Computed values

Nb$_{5}$Al$_{3}$B (P6$_{3}$/mcm); r²SCAN; colour CIELAB (L*) 80; colour CIELAB (a*) 0.00; colour CIELAB (b*) 5; colour CIELAB (C*) 5
Ti$_{3}$CrB$_{4}$ (Pm); r²SCAN; mean Bader basin volume (Ti) 9.1 Å³; mean Bader basin volume (Cr) 10.8 Å³; mean Bader basin volume (B) 10.3 Å³
AuSb (Cmcm); r2SCAN+rVV10; volume 23.7 Å³/atom
Zr$_{2}$FeZn (P4/mmm); r²SCAN; mean Bader charge (Zr) 1.21 e; mean Bader charge (Fe) -1.26 e; mean Bader charge (Zn) -1.16 e